First-principles data

[LDA+U] trigonal Ba2Zn2O2SeTe(11-20) surface in P3m1, #156, 10.5 Å film (remark: doubtful: it includes the strain energy of another functional's geometry): surface energy per unit area = 0.49 J m-2
[MACE-MPA-0 (machine-learned potential)] tetragonal Sr8Pd5Au in I-4, #82, K(Sr) defect (next to 1 Au and 2 Pd), 1 in 16: substitution energy E_sub = 1.10 eV